r2SCAN predicts that Ca<sub>3</sub>RhCu [Pmmn] has a density of states at the Fermi level of 0.43 per eV per atom. r2SCAN+rVV10 gives Cs<sub>2</sub>CuMnS<sub>4</sub> [Fddd] an E<sub>f</sub> of -0.98 eV atom⁻¹. r2SCAN predicts that Sc(O<sub>2</sub>)(PO<sub>4</sub>) [P2<sub>1</sub>/c] has a mean Bader charge on scandium atoms of 2.17 e, a mean Bader charge on phosphorus atoms of 3.92 e and a mean Bader charge on oxygen atoms of -1.02 e. r2SCAN predicts that TbScGe [I4/mmm] has a volume-normalised absorption cross-section of a small spherical particle in water over 400–700 nm of 16 μm²/μm³ and a volume-normalised absorption cross-section of a small spherical particle in water over 700–1350 nm of 4.7 μm²/μm³. r2SCAN gives Pd<sub>4</sub>AgZn<sub>15</sub> [P4/mmm] a palladium 4d density of states at the Fermi energy per eV per palladium atom of 0.13, a silver 4d density of states at the Fermi energy per eV per silver atom of 0.028 and a zinc 3d density of states at the Fermi energy per eV per zinc atom of 0.005. r2SCAN predicts that TiCoCu [Cmcm] has a CIE L* of 82, a colour parameter a* of -2, a CIELAB b* (+ yellow, − blue) of 2 and a chroma C* of 2. r2SCAN gives Sr<sub>4</sub>Pd<sub>3</sub>Sn [Pmm2] a worst-axis ρ<sub>0λ</sub> of 70.3 ×10⁻¹⁶ Ω m². r2SCAN predicts that ScZnGe [Pnma] has a wavelength of the reflectance dip of 440 nm and a reflectivity at the dip wavelength of 47 %. r2SCAN gives Mg<sub>4</sub>PtAg<sub>2</sub> [R-3m] a V/N of 19.0 Å^3/atom. r2SCAN predicts that Au4AlSn [C2/m] has a real part of the dielectric function at 633 nm of -16 and a dielectric loss factor ε″ at 633 nm wavelength of 20. r2SCAN predicts that Na2Al(OH)4Cl [P4/nmm] has an unsigned quadrupole coupling constant (QCC) of Cl of 2.75 MHz and a highest NQR transition frequency for Cl of 1.37 MHz. r2SCAN predicts that ScAu<sub>2</sub>Zn<sub>2</sub> [P2<sub>1</sub>/m] has a V/N of 16.7 Å^3/atom. r2SCAN predicts that C14 YOs<sub>2</sub> has an interband ε<sub>2</sub> at 3 eV of 18 and an interband ε<sub>2</sub> at 5 eV of 11. r2SCAN predicts that CrB-type NdPt has a mean imaginary part of the interband dielectric function from 800 to 2500 nm of 18. r2SCAN gives LaNb<sub>8</sub>O<sub>14</sub> [Pbam] a G-modulus of 106 GPa, a Young's modulus of 271 GPa, a transverse contraction ratio of 0.28, a D<sub>calc</sub> of 6.51 g/cm^3, a bulk modulus −V(∂P/∂V) of 200 GPa and an A<sub>U</sub> of 0.31. r2SCAN gives CaMg<sub>2</sub>Ga<sub>10</sub> [Fmmm] an interband ε<sub>2</sub> at 0.5 eV of 153, an interband ε<sub>2</sub> at 0.75 eV of 96, an interband ε<sub>2</sub> at 1 eV of 61, an interband ε<sub>2</sub> at 1.25 eV of 50, an interband ε<sub>2</sub> at 1.5 eV of 42 and an interband ε<sub>2</sub> at 2 eV of 31. r2SCAN gives Sr<sub>2</sub>ZnIn<sub>2</sub> [C2/m] a wavelength of the reflectance dip of 480 nm and a reflectivity at the dip wavelength of 50 %. r2SCAN gives Ni3Rh3S8 [R-3m] a nearest-neighbour Ni–S distance of 2.19 angstrom and a nearest-neighbour Rh–S distance of 2.35 angstrom. HSE06 predicts that Sr<sub>5</sub>Sb<sub>3</sub>F [I4/mcm] has a calculated VBM–CBM gap of 1.18 eV. r2SCAN gives Sc<sub>12</sub>NbC<sub>7</sub> [R-3] an interband ε<sub>2</sub> at 3 eV of 7.0 and an interband ε<sub>2</sub> at 5 eV of 7.6. r2SCAN+rVV10 predicts that Sr<sub>6</sub>As<sub>3</sub>P [P2<sub>1</sub>/c] has an electron density-of-states effective mass of 0.20 m_e, an effective density of states in the conduction band at 300 K of 2.3e+18 cm⁻³, an energy difference between the first and second conduction bands of 0.49 eV, a hole effective mass of 2.4 m_e, a density-of-states mass m<sub>d</sub>* for holes of 3.6 m_e and a valence-band effective DOS at 300 K of 1.7e+20 cm⁻³. HSE06 predicts that HfSnO<sub>4</sub> [I-4m2] has a calculated minimum vertical gap between the valence and conduction bands of 5.22 eV, a calculated band gap with SOC of 4.88 eV and a calculated lowest direct energy gap with spin–orbit effects of 5.22 eV. r2SCAN predicts that MgPtZn [P-6m2] has an interband ε<sub>2</sub> at 3 eV of 9.3 and an interband ε<sub>2</sub> at 5 eV of 5.7. r2SCAN gives ScHf<sub>3</sub>Zr<sub>4</sub>N<sub>8</sub> [R-3m] a calculated band gap with SOC of 0.00 eV. r2SCAN predicts that LaCoPN [P4/nmm] has a reflectance (λ = 450 nm) of 35 %, a reflectance (λ = 550 nm) of 32 %, a reflectance (λ = 633 nm) of 26 % and a reflectance (λ = 650 nm) of 25 %. r2SCAN gives HfCoSi [Pnma] a G-modulus of 106 GPa, a Young's modulus of 266 GPa, a transverse contraction ratio of 0.26, a D<sub>calc</sub> of 10.3 g/cm^3, a bulk modulus −V(∂P/∂V) of 180 GPa and an A<sub>U</sub> of 0.44. r2SCAN gives Cs2MoIO4F5 [Cmc21] an unsigned quadrupole coupling constant (QCC) of Mo of 10.2 MHz, a highest NQR transition frequency for Mo of 2.92 MHz, an iodine electric field gradient (V<sub>zz</sub>) of -72.7 ×10²¹ V/m², an iodine electric field gradient (EFG) asymmetry parameter of 0.52, an unsigned quadrupole coupling constant (QCC) of I of 1209 MHz and a highest NQR transition frequency for I of 346 MHz. r2SCAN predicts that Sc<sub>3</sub>RuRh<sub>2</sub> [P4/mmm] has a worst-axis ρ<sub>0λ</sub> of 13.6 ×10⁻¹⁶ Ω m². r2SCAN+rVV10 predicts that PbIn<sub>2</sub>Br<sub>2</sub>Cl<sub>2</sub> [C2/m] has a bromine electric field gradient (V<sub>zz</sub>) of 12.0 ×10²¹ V/m², a bromine electric field gradient (EFG) asymmetry parameter of 0.15, an unsigned quadrupole coupling constant (QCC) of Br of 89.5 MHz, a highest NQR transition frequency for Br of 44.9 MHz, a chlorine electric field gradient (V<sub>zz</sub>) of -5.17 ×10²¹ V/m² and a chlorine electric field gradient (EFG) asymmetry parameter of 0.51. r2SCAN predicts that the 193Ir Mössbauer spectrum of Sc2Ir5InSi2 [P4/mbm] has an average Mössbauer isomer shift (IS) referenced to iridium metal of -0.23 mm/s. r2SCAN gives Sc<sub>3</sub>IrIn<sub>3</sub>Si<sub>2</sub> [P-62m] an interband ε<sub>2</sub> at 3 eV of 20 and an interband ε<sub>2</sub> at 5 eV of 10. r2SCAN predicts that Sc2MgFeC [P4/mmm] has a compression modulus of 96 GPa.